When the reaction O-H* + HfCl4 → O-HfCl3* + HCl at a full inhibitor layer of p-toluidine (bound by toluidine + OH* → C7H8N* + H2O; 4.2 per nm²) on amorphous HfO$_2$ with 6.7 OH per 100 Å² of surface (1.19 nm² cell) is calculated with HSE06-D3(BJ)//r²SCAN+rVV10 (remark: not checked against measurements; one patch of a glass that a learned potential made; other bonds change too), the ΔE$_r$ for forming the adsorbed products from the non-interacting reactants is -0.02 eV and the reaction energy from the separated reactants to the separated products is 0.39 eV.